First-principles data

Formula; Symmetry; Case; Functional; Remark; Result
CrWO3; R-3c; -; LDA+U; -; calculated VBM–CBM gap 0.00 eV
C14H24N2NiO15P4; No. 15; at 4 gigapascals; LDA; -; total magnetic moment per atom 0.03 μB per atom
CaPtGa6; No. 123; (001) biaxial strain, ε = -1%; PBEsol; -; "near-Fermi-level density of states (DOS, window half-width ≈ 0.2 eV) 0.302 states/eV per atom; strain energy E_s 0.845 meV atom⁻¹; mean in-plane normal stress in the tension-positive convention -0.466 GPa"
AgCuIn2Se2Te2; No. 5; -; PBEsol+D3(BJ); doubtful: it includes the strain energy of another functional's geometry; heat of formation -0.19 eV atom⁻¹
WTiS2Se2; No. 156; -; rev-vdW-DF2; -; near-Fermi-level density of states (DOS, window half-width ≈ 0.2 eV) 0.274 states/eV per atom
MnB2SiO6; No. 148; -; PBEsol+DMFT; -; "largest screened d-shell local moment in the paramagnetic phase 4.882 μB; largest equal-time local magnetic moment of any d shell 4.894 μB"
Hf2NbSb; No. 123; -; PBEsol; -; average volume per atom 20.0 A^3/atom
CH3N3O2Se; P-1; at 6 GPa; HSE06+D3(BJ); -; calculated VBM–CBM gap 4.84 eV
TiAg8; No. 139; -; r²SCAN-L; -; total magnetic moment per atom 0.20 μB per atom
Mn3Co2Pt3Ni4; No. 10; -; PET-OMat-S (machine-learned potential); -; B_0 188 GPa
ordered PbGe0.5Si0.5; No. 160; -; PET-MAD-S 1.6 (machine-learned potential); -; B_0 45 GPa
MgMnCu2N; No. 123; -; HSE06; -; "near-Fermi-level density of states (DOS, window half-width ≈ 0.4 eV) 0.220 states/eV per atom; maximum site-projected spin moment 3.556 μB"
hexagonal MnNiSi; -; -; HSE06; -; "near-Fermi-level density of states (DOS, window half-width ≈ 0.2 eV) 0.262 states/eV per atom; spin polarization P close to the Fermi level -15.38 %; maximum site-projected spin moment 4.043 μB"
Cs2InH5; P4/mmm; -; SevenNet-l3i5 (machine-learned potential); -; average volume per atom 22.8 A^3/atom
Ag2UO4; No. 65; -; PBEsol; -; lowest Γ-point phonon frequency excluding acoustic modes (imaginary reported as negative) -28.90 cm⁻¹
Al3Te2Se2; C2/m; -0.75% biaxial strain in the (100) plane; PBEsol+D4; -; "near-Fermi-level density of states (DOS, window half-width ≈ 0.2 eV) 0.209 states/eV per atom; strain energy E_s 0.917 meV atom⁻¹; mean in-plane normal stress in the tension-positive convention -0.895 GPa"
AlTi2NbN4; No. 160; -; r2SCAN; -; near-Fermi-level density of states (DOS, window half-width ≈ 0.2 eV) 0.282 states/eV per atom
V4W5; No. 12; -; PET-OMat-S (machine-learned potential); -; "shear modulus (VRH average) 71.71 GPa; polycrystalline Young's modulus (Hill) 195.7 GPa; Hill-averaged Poisson ratio 0.364; aggregate compressional wave velocity V_P 4.918 km/s; aggregate shear-wave velocity V_S 2.271 km/s; Debye temperature from elastic wave velocities 309.5 K"
MgCdZn4S2Se4; No. 1; -; r2SCAN; -; calculated VBM–CBM gap 1.99 eV
Na2Bi2O2SSe; No. 99; -; HSE06+D3; -; average volume per atom 18.7 A^3/atom
InGa4Al2As7; No. 160; -; LDA; doubtful: it includes the strain energy of another functional's geometry; heat of formation -0.35 eV atom⁻¹
Mg2CoSn; No. 194; (0001) biaxial strain, ε = +1%; HSE06; -; near-Fermi-level density of states (DOS, window half-width ≈ 0.2 eV) 0.353 states/eV per atom
CoPt2Cu2; No. 164; -1.2% [0001] uniaxial strain; PBEsol; -; total magnetic moment per atom 0.43 μB per atom
Zn3Al2S5Se; No. 146; -; revPBE0; -; "calculated minimum direct energy gap 4.213 eV; median optical transition energy 8.238 eV"